tetragonal Ca2IrAgC in P4/mmm, neutral carbon monovacancy, vs. pure elements, 30 atoms/cell
functional: DFT-HSE06
remark: doubtful: it includes the strain energy of another functional's geometry
energy of formation: 1.05 eV

rhombohedral Ti7Co6 in R-3m, neutral oxygen at an interstitial site, supercell of 52 atoms, under cobalt-rich conditions
functional: r2SCAN+rVV10
energy of formation: -2.89 eV

In5AlAs4Sb2 in P1, neutral As-on-In antisite (site 1 of 5), 24-atom cell, from the pure elements
functional: DFT-HSE06
remark: doubtful: it includes the strain energy of another functional's geometry
energy of formation: 1.96 eV

trigonal Mo2V2S3Te5 in P3m1, neutral vanadium-on-tellurium antisite defect (site 5 of 5), vs. pure elements, 36 atoms/cell
functional: DFT (LDA)
remark: doubtful: it includes the strain energy of another functional's geometry
energy of formation: 2.01 eV

tetragonal Y3Pt12Ga in P4/mmm, neutral platinum monovacancy (site 4 of 5), vs. pure elements, 32 atoms/cell
functional: optPBE-vdW
remark: doubtful: it includes the strain energy of another functional's geometry
energy of formation: 1.25 eV

monoclinic RbNaPtAs2 in C2/c, neutral lithium at an interstitial site, vs. pure elements, 30 atoms/cell
functional: DFT-PBEsol
energy of formation: 0.50 eV

Y3Pd12Ag in P4/mmm, neutral Pd vacancy (site 1 of 5), 32-atom cell, from the pure elements
functional: DFT (LDA)
remark: doubtful: it includes the strain energy of another functional's geometry
energy of formation: 1.96 eV

monoclinic AuCu7Sn8 in P2/m, neutral hydrogen at an interstitial site, vs. pure elements, 32 atoms/cell
functional: rev-vdW-DF2
remark: doubtful: it includes the strain energy of another functional's geometry
energy of formation: 1.01 eV

cubic MgCu5 in F-43m, neutral magnesium-on-copper antisite defect (6-fold site), supercell of 48 atoms, under copper-rich conditions
functional: DFT-HSE06
remark: doubtful: it includes the strain energy of another functional's geometry
energy of formation: 0.50 eV

Y2AuZn3Ga4 in P-4m2, neutral Ga vacancy (site 3 of 3), 30-atom cell, from the pure elements
functional: PET-OMat-S (machine-learned potential)
energy of formation: 0.85 eV

orthorhombic MgSnS2 in Pmmm, neutral sulfur monovacancy (next to 6 Mg), vs. pure elements, 24 atoms/cell
functional: LAK
remark: doubtful: it includes the strain energy of another functional's geometry
energy of formation: 3.81 eV

trigonal Sr3PtIn3Sn2 in P31m, neutral indium monovacancy, vs. pure elements, 27 atoms/cell
functional: DFT-r2SCAN
remark: doubtful
energy of formation: 1.41 eV

monoclinic Ge5Si7 in P2, neutral lithium at an interstitial site, supercell of 48 atoms, under germanium-rich conditions
functional: DFT-PBEsol
energy of formation: 0.04 eV

monoclinic Ge5S2Se2Te in Cm, neutral germanium monovacancy (site 5 of 5), vs. pure elements, 30 atoms/cell
functional: SCAN+rVV10
remark: doubtful: it includes the strain energy of another functional's geometry
energy of formation: 0.27 eV

tetragonal Ba2Ag4BiAs3 in P-4m2, neutral arsenic monovacancy (4-fold site), vs. pure elements, 30 atoms/cell
functional: PET-OMat-S (machine-learned potential)
energy of formation: 0.37 eV

tetragonal Sc3Pd12Sn in P4/mmm, neutral scandium monovacancy (site 2 of 2), vs. pure elements, 32 atoms/cell
functional: DFT-PBEsol
energy of formation: 5.37 eV

trigonal Pt5Se7Te3 in P3m1, neutral platinum monovacancy (site 1 of 5), vs. pure elements, 45 atoms/cell
functional: SevenNet-l3i5 (machine-learned potential)
remark: doubtful: it includes the strain energy of another functional's geometry
energy of formation: 1.24 eV

Hf2TiNi4Si4 in Immm, neutral Hf vacancy, 33-atom cell, from the pure elements
functional: DFT-PBEsol
energy of formation: 4.38 eV

cubic quadruple perovskite Mn7CdO12, neutral manganese monovacancy (4-fold site), vs. pure elements, 40 atoms/cell
functional: r2SCAN+rVV10
remark: doubtful: it includes the strain energy of another functional's geometry
energy of formation: 5.09 eV

hexagonal Ti4InSbN2 in P-6m2, neutral nitrogen self-interstitial, vs. pure elements, 32 atoms/cell
functional: DFT-PBEsol
energy of formation: 0.17 eV

triclinic Ga6PAs2Sb3 in P1, neutral gallium monovacancy (site 6 of 6), vs. pure elements, 24 atoms/cell
functional: DFT-PBEsol
energy of formation: 2.21 eV

trigonal Hf10Ga6C in P-31m, neutral hafnium-on-gallium antisite defect, vs. pure elements, 34 atoms/cell
functional: DFT-r2SCAN
energy of formation: 2.76 eV

half-Heusler MgCuSb in F-43m, neutral Sb interstitial, 24-atom cell, from the pure elements
functional: DFT-r2SCAN
remark: doubtful: a label or description may not fit the structure that was computed
energy of formation: 4.84 eV

SrLa3Rh8 in R3m, neutral Sr-on-La antisite (next to 1 La, 12 Rh and 3 Sr), 36-atom cell, from the pure elements
functional: DFT (LDA)
remark: doubtful: it includes the strain energy of another functional's geometry
energy of formation: 1.17 eV